Simulation summary

| formula | symmetry | method | result |
|---|---|---|---|
| RbDyW<sub>2</sub>O<sub>8</sub> | P-3m1 | r2SCAN | mean electron mass 1.40 m_e |
| YSb3S6 | P21/m | r2SCAN+rVV10 shifted to the HSE06 gap | refractive index at long wavelengths 3.01; electronic permittivity 9.07; refractive index at 589 nm 3.46; birefringence at long wavelengths 0.266; birefringence at 589 nm 0.408; onset of direct absorption at 1 per μm 2.00 eV |